- RhCoAl2 (space group Fm-3m), (110) surface, 4.1 Å film: r2SCAN density of states within about 0.2 eV of the Fermi level 0.743 states/eV per atom
- HfNi7As2 (space group I4/mmm): PBEsol density of states within about 0.2 eV of the Fermi level 0.528 states/eV per atom